## thermal ALD Rh on Rh(111), pulse sequence Rh(C5H5)(CO)2 → H₂O₂, doses: 10 Pa for 2 s then 100 Pa for 10 s, with 5 s purges
a mean-field microkinetic model on rev-vdW-DF2 (worse than guessing on published processes) results
remark: this model missed its lab check; depends on steps whose barriers are unknown; the model has no sink for the precursor's carbon, so any that stays limits growth; rests on which adsorbates are assumed to crowd each other; the precursor may go on decomposing, so the real window may end far lower; the film may be impure; the window has gaps
bottom of the ALD process temperature window, scan of 50–400 °C: 50 °C

## LuTe3 in Cmcm, r2SCAN structure, axes a < c < b
PBEsol + Boltzmann transport with a constant mean free path results
remark: not checked against measurements; without dispersion, so weakly bound layers or chains may lie too far apart
relative resistivity change in a transverse magnetic field (orbital effect, averaged over three axes, B times mean free path of 100 T nm): 1.4 %
relative resistivity change in a transverse magnetic field (orbital effect, averaged over three axes, B times mean free path of 1000 T nm): 76 %
longitudinal orbital magnetoresistance Δρ/ρ at Bℓ = 100 T nm, averaged over three axes: 0.88 %
longitudinal orbital magnetoresistance Δρ/ρ at Bℓ = 1000 T nm, averaged over three axes: 17 %

## the gas-phase dissociative ionization e⁻ + SiEt → Si + C2H5⁺ + 2 e⁻
CCSD(T)//ωB97X-D3(BJ) results
remark: not checked against measurements
thermochemical threshold at 0 K: 10.86 eV

## bare Ru(0001), reaction [C4H8S]H* + RuO4 → [C4H8S]ORuO2(OH)* at a full inhibitor layer of butanethiol (bound by BuSH → C4H9S* + ½ H2; 5.7 per nm²), 1.57 nm² cell
r2SCAN+rVV10 results
remark: not checked against measurements
transition-state level, with the zero of energy at the separated reactants: 0.13 eV
ΔEr for forming the adsorbed products from the non-interacting reactants: -1.82 eV

## alpha-quartz silicon dioxide in P3₂21, carbon substituting for oxygen next to hydrogen in an interstitial position, charge -1
DFT-r2SCAN results
avg. Bader charge (2 O sites, 3.2 Å from defect center): -1.62 e
q_Bader(O) for one atom 3.3 Å from the defect center: -1.62 e
q_Bader(Si) for one atom 3.5 Å from the defect center: 3.23 e

## Al:ZrO₂ in the antipolar Pbca phase, 12.5 cation% Al, with compensating V_O on 3.12% of O sites, stress-free, one quasi-random Zr28Al4O62 cell
DFT-r2SCAN results
remark: not checked against measurements; the polar phase is strongly distorted
energy relative to the polar orthorhombic Pca2_1 phase: 43.5 meV per formula unit

## Mo(110)/monoclinic HfO₂(010)/Mo(110) with an excess of 5.6 O atoms nm⁻², model's 5 Mo atoms bonded to ten Mo and one O in the electrode in a stack
PBEsol on r2SCAN geometries results
remark: atoms' shifts narrowly missed their lab check; one small model of the interface
initial-state ⟨ΔEB⟩ of Mo 3d referenced to the mean line inside the electrode: 0.04 eV
Mo 3d ΔBE (initial state, min) vs. the electrode-interior average: -0.05 eV
maximum initial-state Mo 3d binding energy minus the mean value inside the electrode: 0.18 eV

## gas-phase dissociation SiCpCl → SiCl + Cp
B2GP-PLYP-D3(BJ)//ωB97X-D3(BJ) results
remark: not checked against measurements
bond dissociation energy D_0: 3.22 eV